Calculated properties

Formula & Symmetry & Method & Cell volume per atom [Å^3/atom] \\
\hline
Ti2GaB6 & R-3m & DFT-PBEsol & 8.6 \\